DFT results

Formula & Symmetry & System & Functional & Remark & Result \\
\hline
bimolecular oxidative-addition reaction between Ni(CO)3(g) and SiH2Cl2(g) producing Ni(SiH2Cl)Cl(CO)3(g) & - & - & transition-state theory with Eckart tunneling on ωB97M-V//ωB97X-D3(BJ) & this method missed its lab check on rates; may be far slower at low pressure & log10 k at 100 °C (high-pressure limit, k in cm³ molecule⁻¹ s⁻¹) -29.9; log10 k at 200 °C (high-pressure limit, k in cm³ molecule⁻¹ s⁻¹) -26.7; log10 k at 300 °C (high-pressure limit, k in cm³ molecule⁻¹ s⁻¹) -24.6; log10 k at 400 °C (high-pressure limit, k in cm³ molecule⁻¹ s⁻¹) -23.1 \\
Si3N4 in non-crystalline form & - & reaction Si-N + NH3 → Si-NH2 + H-N of one molecule with one Si-N bond, at one 1.65 Å bond picked for a low transition state and for a low product, with the attacked Si bonded to 4 N, and the leaving N to 3 Si at angles of 118° and 132° to the bond, before the molecule comes & r2SCAN+rVV10 & a learned potential made the glass & QTAIM charge of the attacked Si center 3.07 e; Bader charge of the leaving nitrogen -2.32 e \\
gas-phase ion-pair formation e⁻ + InH(NMe2)2 → In(NMe2)2⁺ + H⁻ + e⁻ & - & - & B2GP-PLYP-D3(BJ)//ωB97X-D3(BJ) & not checked against measurements; a ground state's spin is unsure & reaction threshold energy from thermochemistry at 0 K 8.68 eV \\
step in which adsorbed TaBr5 and adsorbed AlH2 react to give adsorbed TaBr4 and adsorbed AlH2Br on Al-terminated Al3Ta(110) & - & - & harmonic transition-state theory on optB88-vdW//rev-vdW-DF2 & the same calculation in rev-vdW-DF2 missed its lab check on barriers; only an estimate, as no saddle converged & log10 of the forward reaction rate per site in s⁻¹ at unit coverages and 200 °C 12.8; log10 of the forward reaction rate per site in s⁻¹ at unit coverages and 300 °C 12.7; log10 of the forward reaction rate per site in s⁻¹ at unit coverages and 400 °C 12.7; common logarithm of the rate constant of the back reaction in s⁻¹ per site, at 300 °C and unit coverages -1.1 \\
a Si dangling bond (backed by two O and one Si) near the interface of SiO2 on Si(111) & - & 1.4 Å into the amorphous SiO2 from interface 1, total charge 0, reaction: Si• + NH3 → Si-NH2 + H & HISS & one path at one site in one model; the released atom ends up bonded, not free; an end point may not be fully relaxed; more than one step, with one saddle converged; not checked against measurements & forward activation energy 0.17 eV \\
bixbyite indium oxide & - & yttrium-for-indium substitution (Y_In), charge +1, spin 1/2, on the In site with 6 O at a mean 2.19 Å, about C2 symmetry, nucleus: In with 5 O at 2.10 to 2.20 Å, 2.53 Å from the atom with the most spin, mean of 2 alike & HSE06 & the isotropic part lacks core polarization & ¹¹⁵In isotropic hyperfine constant -140 MHz; ¹¹⁵In anisotropic HF coupling A_aniso (A∥ = A_iso + 2A_aniso) 1.08 MHz \\
IGZO & P2/m & chromium-for-gallium substitution (Cr_Ga), ordered cations, ground-state configuration in each charge state & HSE06 & the supercell may bias an open shell's anisotropy; not checked against measurements & strain derivative of the defect formation energy, dE_f/dε, for biaxial tension in the (001) plane, q = +1, E_F at the VBM 61 meV/%; formation energy change per unit tensile strain under [100] uniaxial stress, q = +1, E_F at the valence band maximum 10 meV/% \\
free-standing (10-10) film of 4 cation layers cut from hexagonal (P-3m1) La2O3 & - & indices defined for lattice constants 3.9, 3.9, 6.1 Å, nothing adsorbed & one-shot HSE06 on r2SCAN+rVV10 orbitals and geometries & not checked against measurements; it may have no barrier to the lower form; only metastable & E_surf (mean of both faces) 1.33 J/m2; energy relative to the bulk hexagonal (P-3m1) phase 494.6 meV per cation \\
clean Ge(001)-2x1 & - & reaction Si2H6(g) → Si2H5* + H* (dissociative adsorption) at the two atoms of one dimer (bare Ge and bare Ge), 2.56 nm² surface cell & rev-vdW-DF2//r2SCAN+rVV10 & not checked against measurements & reactant adsorption energy (negative if bound) -0.43 eV; product energy referenced to the separated reactants -1.41 eV \\
gaseous Ni(C2Me2)(CO)3⁺ & - & doublet, cation of: (2-butyne)tricarbonylnickel & ωB97X-D3(BJ) & - & lowest net spin N_α − N_β on one CO ligand (Hirshfeld partitioning) 0.00; highest Hirshfeld spin population on one carbonyl ligand 0.03 \\
surface reaction CHCN_ads → CH_ads + CN_ads over Cu(111) & - & - & rev-vdW-DF2 & - & C–C separation in the transition state of the bond undergoing scission 2.02 angstrom; modulus of the imaginary harmonic frequency of the transition structure on a rigid slab 408 cm^-1; net Bader charge on the adsorbate in the activated complex -0.91 e; change in forward activation energy on including zero-point energy -0.07 eV \\
the gas-phase reaction [ZnH(SMe)]2 → 2 ZnH(SMe) & - & - & PBE0-D3(BJ) & not checked against measurements & dissociation enthalpy at 298 K 118.8 kJ/mol; entropy of reaction at 298 K and 1 bar 172 J/(mol K) \\